- In2CS (P-4m2): r²SCAN hole effective mass mh* harmonically averaged over directions 0.204 m_e
- CsRbH2S2 (Pm): r2SCAN+SOC hole effective mass mh* harmonically averaged over directions 1.201 m_e
- In2BiSbS6 (Pmn21): r2SCAN+D3(BJ)-ATM (remark: doubtful) hole effective mass mh* harmonically averaged over directions 1.401 m_e
- KNa₂AuS₂ (#58): GGA-PBEsol (remark: doubtful) hole effective mass mh* harmonically averaged over directions 2.105 m_e
- Sc₂SSe₂ (#71): mTASK hole effective mass mh* harmonically averaged over directions 0.386 m_e
- Al₂AsSb (#115): LDA (VWN) hole effective mass mh* harmonically averaged over directions 0.177 m_e
- TaCoSi (#216): LDA hole effective mass mh* harmonically averaged over directions 0.654 m_e
- Ca₃SSe₂ (#164): r²SCAN hole effective mass mh* harmonically averaged over directions 0.482 m_e
- Cs2ThPbSeS3 (Pm): SG4 (remark: doubtful) hole effective mass mh* harmonically averaged over directions 0.541 m_e
- MgHg2Te3 (Cmc21): GGA-PBEsol hole effective mass mh* harmonically averaged over directions 0.108 m_e, arithmetic mean of the Voigt and Reuss shear moduli 12.47 GPa, Hill-averaged Young's modulus 33.82 GPa, ν (Hill average) 0.356, vL (polycrystal) 2.920 km s⁻¹
- BaB₂HfO₆ (#148): mBJ (remark: doubtful) hole effective mass mh* harmonically averaged over directions 3.550 m_e
- Cd3Zn4S7 (R3m): AK13 hole effective mass mh* harmonically averaged over directions 0.813 m_e
- Hf₃TiS₈ (#12): r²SCAN hole effective mass mh* harmonically averaged over directions 0.282 m_e
- MgGa₂SeSTe₂ (#1): LDA hole effective mass mh* harmonically averaged over directions 0.313 m_e
- Na₂BeGeSe₄ (#82): r²SCAN hole effective mass mh* harmonically averaged over directions 0.530 m_e
- GaTaO4 (Cmmm): AK13 hole effective mass mh* harmonically averaged over directions 2.073 m_e
- PbZnSSe (#186): AK13 hole effective mass mh* harmonically averaged over directions 0.836 m_e
- CoAg₃C₆As₆ (#162): MGGAC (remark: doubtful) hole effective mass mh* harmonically averaged over directions 1.512 m_e
- AlPSSe₃ (#1): GGA-PBEsol hole effective mass mh* harmonically averaged over directions 0.714 m_e, arithmetic mean of the Voigt and Reuss shear moduli 14.23 GPa, Hill-averaged Young's modulus 35.15 GPa, ν (Hill average) 0.235, vL (polycrystal) 3.341 km s⁻¹
- AuCoS₂ (#166): PBEsol+U (remark: doubtful: the gap is so narrow that the bands may be inverted) hole effective mass mh* harmonically averaged over directions 0.561 m_e
- Cs₄Si₂AsP₃ (#8): HSE hole effective mass mh* harmonically averaged over directions 0.797 m_e, arithmetic mean of the Voigt and Reuss shear moduli 9.15 GPa, Hill-averaged Young's modulus 23.23 GPa, highest Γ-point phonon frequency of the simulation cell 475.7 cm⁻¹, ΔE_mix vs. Ibam Cs₂SiP₂ and Ibam Cs₂SiAs₂ 1.183 meV atom⁻¹, ν (Hill average) 0.270
- BaNb₂O₆ (#12): r²SCAN (remark: doubtful) hole effective mass mh* harmonically averaged over directions 1.402 m_e
- Al₆BP₇ (#160): r²SCAN hole effective mass mh* harmonically averaged over directions 0.382 m_e
- Cs₂Hg₃Pb₂S₈ (#2): LDA (VWN) hole effective mass mh* harmonically averaged over directions 1.358 m_e